When CdPb3S3Se (R3m) (lattice fixed to that of MgPb3S3Se) is calculated with sX-LDA, the computed Eg^dir is 0.810 eV.
When Ta2TiRh9 (P-3m1) is calculated with BEEF-vdW, the formation energy is -0.60 eV per atom.
When BaScCuTe3 (P21/m) is calculated with PET-OMat-S (machine-learned potential), the volume per atom is 31.1 A^3/atom.
When CaGe2Al2 (P4/nmm) is calculated with r2SCAN, the ρ_calc is 3.783 g/cm3, the average nearest-neighbour interatomic distance is 2.693 Å, the length of lattice vector a is 4.664 Å, the unit-cell edge length c is 9.658 Å and the mean radius of the first coordination shell around the germanium site is 2.595 Å.
We ran r²SCAN+rVV10 on ScYN2 (Pmmn) (remark: doubtful) and found that its effective mass of electrons is 0.22 mₑ.
When Pd3Au (I4/mmm) (-2.25% biaxial strain in the (100) plane) is calculated with PET-OMat-S (machine-learned potential), the energy difference ΔE with respect to the unstrained lattice is 5.037 meV per atom and the mean in-plane stress σ∥ (positive = tensile) is -2.350 GPa.
When NiIr2 (P-3m1) (lattice fixed to that of RuIr2) is calculated with SCAN+rVV10, the magnetization M is 0.28 μB/atom.
We ran rVV10 on TiAs2S6 (R3) and found that its bulk elastic modulus is 20 GPa.
We ran rev-vdW-DF2 on KBiTe2 (R3m) (at 3 gigapascals) and found that its volume per atom is 33.9 A^3/atom.
When Li2ReBr2Cl4 (P-1) is calculated with PBEsol+SOC (remark: not the ground state; doubtful), the effective mass of electrons is 2.12 mₑ.
When NiAu2Zn (I-4m2) is calculated with PBEsol, the formation energy is -0.11 eV per atom.
We ran r2SCAN on SrScAg2 (P4/mmm) and found that its ρ × λ parallel to the c axis is 14.02 10⁻¹⁶ Ω m².